Simulation summary

Task: estimate the HSE result for a titanium–lanthanum defect pair (TiHf–LaHf) in ordered Hf₀.₅Zr₀.₅O₂ (space group Pc, #7) (chemically ordered alloy, most stable configuration at every charge state) (remark: the pair may not be bound; not checked against measurements).
Answer: transition level above valence band (-1/-2) 4.03 eV, pressure coefficient of the transition level's height above the valence band (-1/-2) 17 meV/GPa and pressure coefficient of the transition level's depth below the conduction band (-1/-2) -6 meV/GPa